Calculated properties

We ran HSE06 hybrid DFT on Rh6CrReAs8 (Cm) (remark: doubtful: it includes the strain energy of another functional's geometry) and found that its energy relative to the composition-weighted average of Rh3ReAs4 and Rh3CrAs4 in their Pm forms is -12.79 meV atom⁻¹.